Calculated properties

Crystal  Space group  Theory  Result  measured
EuCo$_{2}$Ga$_{3}$  No. 63  DFT (PBE)  maximum atomic magnetic moment μ$_{max}$ 6.71 μB; saturation magnetization 0.00 T; absolute DOS spin polarization at E$_{F}$ 0.0 %; E(lowest non-FM order) − E(FM) -2 meV per magnetic atom  -
MgMnO2(OH)2  Fdd2  DFT (PBE)  maximum atomic magnetic moment μ$_{max}$ 2.40 μB; saturation magnetization 0.00 T; E(lowest non-FM order) − E(FM) -50 meV per magnetic atom  -
K$_{2}$Mn$_{3}$FeAs$_{4}$  No. 132  r2SCAN meta-GGA  maximum atomic magnetic moment μ$_{max}$ 3.97 μB; saturation magnetization 0.00 T; absolute DOS spin polarization at E$_{F}$ 11 %  -
Bi2CoMnO6  R3  r2SCAN meta-GGA  maximum atomic magnetic moment μ$_{max}$ 2.58 μB; saturation magnetization 0.00 T; E(lowest non-FM order) − E(FM) -7 meV per magnetic atom  -
PtUTe  No. 44  DFT (PBE)  maximum atomic magnetic moment μ$_{max}$ 2.49 μB; saturation magnetization 0.47 T; absolute DOS spin polarization at E$_{F}$ 87 %; E(lowest non-FM order) − E(FM) 11 meV per magnetic atom  -
Ce$_{2}$B$_{3}$C$_{5}$  No. 38  r2SCAN meta-GGA  maximum atomic magnetic moment μ$_{max}$ 0.83 μB; saturation magnetization 0.00 T; absolute DOS spin polarization at E$_{F}$ 0.0 %; E(lowest non-FM order) − E(FM) -11 meV per magnetic atom  -
MnF$_{3}$  No. 12  r2SCANh  maximum atomic magnetic moment μ$_{max}$ 3.13 μB; saturation magnetization 0.00 T; E(lowest non-FM order) − E(FM) -21 meV per magnetic atom  MnF3 (monoclinic, C2/c): ordered moment 4 μB (for Mn, neutron diffraction)
Sc$_{2}$FeAlSi  No. 44  r2SCAN meta-GGA  maximum atomic magnetic moment μ$_{max}$ 2.31 μB; saturation magnetization 0.18 T; absolute DOS spin polarization at E$_{F}$ 40 %; E(lowest non-FM order) − E(FM) 67.1 meV per magnetic atom  -